rev-vdW-DF2 run on EtCp* → cyclo[C(CH₂CH₂)CHCHCHCH]* + H* on Ru(101̄1) (remark: this method missed its lab check) finished: ETS − EIS, with the adsorbed reactant as initial state = 0.46 eV
LAK run on Heusler Cu2ZrAl in Fm-3m (remark: not checked against measurements) finished: spin-summed Fermi surface area = 24.6 Å⁻², mean Fermi velocity vF = 7.62 ×10⁵ m/s, DOS at EF = 0.299 states/(eV atom)
optB88-vdW//rev-vdW-DF2 run on layer of adsorbed F atoms on Si/Ti-terminated C54 TiSi₂(131) (lattice parameters a < b < c), 1.11 nm² cell (remark: not checked against measurements; the surface itself rearranges; at best metastable in rev-vdW-DF2) finished: E_f per adsorbate at 16.3 nm⁻² (average, referenced to F₂(g)) = -3.81 eV
HSE06-D3(BJ)//r²SCAN+rVV10 run on amorphous SiO2 with 4.1 OH per nm², reaction O-H* + MoCl5 → O-MoCl4* + HCl at a full inhibitor layer of HCOOH (bound by HCOOH + OH* → CHO2* + H2O; 4.1 per nm²), less one molecule per cell,, 1.45 nm² cell (remark: not checked against measurements; one patch of a glass that a learned potential made; the slab has a lower form) finished: ETS relative to the separated reactants = 0.88 eV, ETS − EIS, with the adsorbed state as initial state (IS) = 1.89 eV, transition-state energy difference between the inhibited and uninhibited surfaces (inhibited − uninhibited, each at its best site) = 1.39 eV, E(adsorbed products) − E(separated reactants) = -0.24 eV, reaction energy from the separated reactants to the separated products = 0.20 eV